Crystal  Symmetry  Case  Method  Result
La8Al2Ge  C2/m  (100) surface, 8.8 Å film  DFT-PBEsol  D(E) averaged from about 0.2 eV below to about 0.2 eV above EF 1.320 states/eV per atom
Ir₅Sn₇  I4mm  In-on-Sn substitution (In_Sn) (site 1 of 3), 1 in 21  DFT-r2SCAN  D(E) averaged from about 0.4 eV below to about 0.4 eV above EF 0.365 states/eV per atom